{"formula": "Ti3MoSi2", "sg": "Cmmm", "xc": "SevenNet-l3i5 (machine-learned potential)", "frequency of the lowest Γ-point optical mode (negative values denote imaginary frequencies) [cm^-1]": 106.7}
{"formula": "RaNaSF", "sg": "P4/nmm, tetragonal", "xc": "HISS", "frequency of the lowest Γ-point optical mode (negative values denote imaginary frequencies) [cm^-1]": 60.63}
{"formula": "Nb₂V₃Fe", "sg": "R3̄m, rhombohedral", "case": "-1.5% biaxial strain in the (0001) plane", "xc": "PBEsol", "frequency of the lowest Γ-point optical mode (negative values denote imaginary frequencies) [cm^-1]": 157.9}
{"formula": "3R-MoSe2", "sg": "R3m", "case": "+1.5% uniaxial strain along [1-100], other dimensions held", "xc": "LDA", "frequency of the lowest Γ-point optical mode (negative values denote imaginary frequencies) [cm^-1]": 166.1}